Calculated properties

Within hybrid DFT (HSE06), the B_Si-Te_Si complex in Si (ground-state structure at each charge state q) (remark: a charge isn't stable at this strain) is found to have a change in defect formation energy at -2% biaxial strain in the (001) plane, most favorable orientation, charge state 0 of -124 meV and a change in defect formation energy at +2% biaxial strain in the (001) plane, most favorable orientation, charge state 0 of 29 meV.